First-principles data

r2SCAN predicts that an O atom (bonded to 2 In and 2 Zn at 2.02 to 2.20 Å) in amorphous InGaZnO₄ with a low mass density of 4.75 g cm⁻³ (undefected host, quenched structure no. 7) (remark: such values missed their lab check; a learned potential made the glass) has a ¹⁷O QCC (C_Q) of 2.14 MHz and an EFG tensor asymmetry of 0.44.